First-principles data

[r²SCAN+rVV10] H₂O₂ on dried a-SiO₂, free OH density 1.4 × 10¹⁴ cm⁻², with strained, exposed Si, coverage 0.69 per nm², intact (remark: one small patch, and a learned potential made the glass; the surface is metastable, as it has a lower form): deformation energy of the substrate = 1.28 eV, adsorbate contribution to the deformation energy = 0.13 eV, ΔE_int of the deformed adsorbate and slab = -2.55 eV, nonlocal dispersion contribution to the adsorption energy = -0.14 eV, ΔZPVE upon adsorption = 0.09 eV, maximum adsorbate vibrational wavenumber (harmonic approximation) = 3284 cm-1
[r²SCAN+rVV10] N₂O adsorbate on a bare m-HfO₂(1̄11) slab, coverage 0.76 per nm², intact: deformation energy of the substrate = 0.04 eV, adsorbate contribution to the deformation energy = 0.01 eV, ΔE_int of the deformed adsorbate and slab = -0.62 eV, nonlocal dispersion contribution to the adsorption energy = -0.17 eV, ΔZPVE upon adsorption = 0.03 eV, maximum adsorbate vibrational wavenumber (harmonic approximation) = 2369 cm-1
[r²SCAN+rVV10] Al(NMe2)3 adsorbed on bare TiN(100), coverage 0.86 per nm², intact: deformation energy of the substrate = 0.50 eV, adsorbate contribution to the deformation energy = 1.72 eV, ΔE_int of the deformed adsorbate and slab = -5.40 eV, nonlocal dispersion contribution to the adsorption energy = -0.94 eV
[r²SCAN+rVV10] SiH2(NEt2)2 adsorbed on Si(100)-(2×1), with one OH and one H on each dimer, and every OH on the same side of the row, coverage 0.42 per nm², intact: deformation energy of the substrate = 0.15 eV, adsorbate contribution to the deformation energy = 0.14 eV, ΔE_int of the deformed adsorbate and slab = -1.09 eV, nonlocal dispersion contribution to the adsorption energy = -0.48 eV
[r²SCAN+rVV10] Ta(NMe2)5 adsorbed on hydroxylated α-Al2O3(0001), with 15.3 bridging OH per nm², coverage 0.73 per nm², intact: deformation energy of the substrate = 0.00 eV, adsorbate contribution to the deformation energy = 0.03 eV, ΔE_int of the deformed adsorbate and slab = -0.91 eV, nonlocal dispersion contribution to the adsorption energy = -0.66 eV
[r²SCAN+rVV10] GaN(0001) with OH on three of every four top Ga atoms and H₂O on the fourth, with adsorbed TiCl₄, coverage 0.95 per nm², intact (remark: partly dissociated, with a bond stretched by over 18%; the slab has an unscreened polarization field; the surface is metastable, as it has a lower form; a bond of the surface opens): deformation energy of the substrate = 6.01 eV, adsorbate contribution to the deformation energy = 3.32 eV, ΔE_int of the deformed adsorbate and slab = -10.84 eV, nonlocal dispersion contribution to the adsorption energy = -0.63 eV, ΔZPVE upon adsorption = 0.03 eV, maximum adsorbate vibrational wavenumber (harmonic approximation) = 780 cm-1